DFT results

At the HSE06 hybrid DFT level, NaC9H7O7 [P-1] shows a calculated bandgap energy of 4.35 eV.